First-principles data

Ba$_{2}$MgSeO$_{6}$ (Fm$\bar{3}$m) | GGA-PBEsol (remark: doubtful) | low-frequency dielectric constant: 16
W2HfS5Te (Cm) | HSE06+D3 | volume: 21 Å³/atom